First-principles data

formula, system, method, remark, ¹⁷O quadrupolar coupling constant C_Q [MHz]
amorphous InGaZnO4, "O atom (bonded to 2 In and 1 Ga at 1.90 to 2.09 Å), defect-free, melt-quenched sample 4", r2SCAN with semicore states, such values missed their lab check; a learned potential made the glass, 3.49